crystal & symmetry & case & method & remark & result \\
\hline
zinc-blende GaP & F-43m, no. 216 & O(P)–H(i) center, charge +1, spin 1/2, about Cs symmetry, nucleus: P with 4 Ga at 2.34 to 2.36 Å, 2.34 Å from the atom with the most spin & DD-PBE0 on HSE06 geometries & this charge is never the stable one & atomic spin population (Voronoi partitioning) 0.043 electrons \\
diamond-cubic Ge & Fd-3m, no. 227 & Ga(Ge)–V(Ge) center, at the measured lattice, charge -2, spin 1/2, about Cs symmetry, nucleus: Ge with 4 Ge at 2.45 to 2.47 Å, 4.3 Å from the atom with the most spin, mean of 2 alike & PBEsol on HSE06 geometries & probably depends on the cell's size; sensitive to the k-mesh & atomic spin population (Voronoi partitioning) 0.028 electrons \\
baddeleyite-type HfO2 & - & La(Hf)–W(Hf) center, charge -2, spin 3/2, about C1 symmetry, nucleus: W with 6 O at 2.03 to 2.20 Å, part of the defect and with the most spin & DD-PBE0 on HSE06 geometries & - & atomic spin population (Voronoi partitioning) 2.223 electrons \\
beta-Ga2O3 & C2/m & Fe on Ga's site next to Zr on Ga's site, charge +1, spin 5/2, on the Ga site with 6 O at a mean 2.00 Å and the Ga site with 6 O at a mean 2.00 Å, about C1 symmetry, nucleus: Fe with 6 O at 1.92 to 2.18 Å, part of the defect and with the most spin & DD-PBE0 on HSE06 geometries & - & atomic spin population (Voronoi partitioning) 4.316 electrons \\
zinc-blende InP & F-43m, no. 216 & point defect Ga(P), charge -1, spin 1/2, about C1 symmetry, nucleus: Ga with 4 In at 2.52 to 2.68 Å, part of the defect and with the most spin & DD-PBE0 on HSE06 geometries & - & atomic spin population (Voronoi partitioning) 0.285 electrons \\
HfZrO4 & Pc, no. 7 & Al(Zr)–W(Hf) center, polar orthorhombic phase, Hf and Zr in alternate (001) planes, charge 0, spin 1/2, about C1 symmetry, nucleus: Hf with 7 O at 2.03 to 2.35 Å, 3.51 Å from the atom with the most spin & PBEsol on HSE06 geometries & - & atomic spin population (Voronoi partitioning) 0.004 electrons \\
4H-SiC & - & point defect Nb(Si), 4H polytype, charge 0, spin 1/2, on the quasi-cubic site of Si, about C1 symmetry, nucleus: Si with 4 C at 1.86 to 1.89 Å, 3.21 Å from the atom with the most spin & r²SCAN on HSE06 geometries & not fully relaxed & atomic spin population (Voronoi partitioning) 0.020 electrons \\
m-ZrO2 & - & Ca(Zr)–F(O) center, charge 0, spin 1/2, on the O site with 3 Zr at a mean 2.09 Å, about C1 symmetry, nucleus: Zr with 7 O at 2.05 to 2.30 Å, 4.03 Å from the atom with the most spin & DD-PBE0 on HSE06 geometries & this charge is never the stable one & atomic spin population (Voronoi partitioning) 0.007 electrons \\
beta-Si3N4 & P63/m & Re on Si's site, charge +1, spin 1, about Cs symmetry, nucleus: Si with 4 N at 1.71 to 1.74 Å, 3.01 Å from the atom with the most spin, mean of 2 alike & HSE06 & - & atomic spin population (Voronoi partitioning) 0.014 electrons; s-orbital spin population in the atom's PAW sphere 0.002 electrons; p contribution to the site's PAW-sphere spin magnetisation 0.006 electrons; d-projected spin magnetization within the atom's PAW sphere 0.003 electrons \\
corundum (Al2O3) & - & C(O)–La(Al) center, charge +1, spin 1/2, about C1 symmetry, nucleus: La with 9 O at 2.16 to 2.99 Å and 1 C at 2.38 Å, part of the defect, 2.38 Å from the atom with the most spin & HSE06 & this charge is never the stable one & atomic spin population (Voronoi partitioning) 0.013 electrons; p contribution to the site's PAW-sphere spin magnetisation 0.003 electrons; d-projected spin magnetization within the atom's PAW sphere -0.001 electrons; atomic f spin population ρf (PAW sphere) 0.007 electrons \\
diamond cubic Si & - & point defect Bi(Si), charge 0, spin 1/2, about Td symmetry, nucleus: Bi with 4 Si at 2.63 Å, part of the defect, 2.63 Å from the atom with the most spin & PBEsol on HSE06 geometries & the cell is far too small for this state & atomic spin population (Voronoi partitioning) 0.014 electrons \\
2H-AlN & - & B(Al)–Sc(Al) center, charge -1, spin 1/2, about C1 symmetry, nucleus: Sc with 5 N at 2.08 to 2.86 Å, part of the defect and with the most spin & DD-PBE0 on HSE06 geometries & - & atomic spin population (Voronoi partitioning) 0.342 electrons \\
HfSiO4 & I41/amd & P on Si's site next to Y on Hf's site, charge +1, spin 1/2, about Cs symmetry, nucleus: Si with 4 O at 1.59 to 1.69 Å, 1.69 Å from the atom with the most spin & HSE06 & - & atomic spin population (Voronoi partitioning) -0.015 electrons; s-orbital spin population in the atom's PAW sphere -0.003 electrons; p contribution to the site's PAW-sphere spin magnetisation -0.010 electrons; d-projected spin magnetization within the atom's PAW sphere -0.004 electrons \\
zinc-blende SiGe & - & point defect Mn(i), an ordered alloy, charge 0, spin 3/2, about C3v symmetry, nucleus: Mn with 4 Si at 2.43 to 2.53 Å and 6 Ge at 2.77 to 2.86 Å, part of the defect and with the most spin & r²SCAN on HSE06 geometries & the ground state is unsure & atomic spin population (Voronoi partitioning) 3.279 electrons \\
A-type La2O3 & - & point defect Fe(La), charge +3, spin 2, about C1 symmetry, nucleus: Fe with 4 O at 1.70 to 1.73 Å, part of the defect and with the most spin & PBEsol on HSE06 geometries & this charge is never the stable one; a lower, rearranged state exists; not a gapped ground state in this method & atomic spin population (Voronoi partitioning) 2.134 electrons \\
zinc-blende GaAs & - & Ga(As)–N(As) center, charge -1, spin 1/2, about C1 symmetry, nucleus: Ga with 4 Ga at 2.38 to 2.50 Å, part of the defect and with the most spin & HSE06 & - & atomic spin population (Voronoi partitioning) 0.242 electrons; p contribution to the site's PAW-sphere spin magnetisation 0.203 electrons; d-projected spin magnetization within the atom's PAW sphere 0.015 electrons \\
tetragonal GeO2 & - & point defect Cu(Ge), charge 0, spin 3/2, about Cs symmetry, nucleus: Cu with 6 O at 1.90 to 1.98 Å, part of the defect and with the most spin & DD-PBE0 on HSE06 geometries & - & atomic spin population (Voronoi partitioning) 1.130 electrons \\
rutile SnO2 & P4_2/mnm, no. 136 & point defect Ir(Sn), charge +1, spin 1, about D2h symmetry, nucleus: Ir with 6 O at 1.94 to 1.97 Å, part of the defect and with the most spin & DD-PBE0 on HSE06 geometries & - & atomic spin population (Voronoi partitioning) 1.222 electrons \\
quartz (SiO2) & P3_221, no. 154 & C(Si)–Zr(Si) center, charge +1, spin 1/2, about C1 symmetry, nucleus: Si with 4 O at 1.60 to 1.63 Å, 3.4 Å from the atom with the most spin & DD-PBE0 on HSE06 geometries & - & atomic spin population (Voronoi partitioning) -0.001 electrons \\